We ran GGA-PBEsol on Co₄BC (Fdd2) and found that its density of states within about 0.4 eV of the Fermi level is 1.097 states/eV per atom and its highest zone-centre vibration of the computed cell is 764.1 cm⁻¹. When the (110) surface of Ru3B (Cmcm) (5.3 Å film) is calculated with GGA-PBEsol, the work function is 4.51 eV.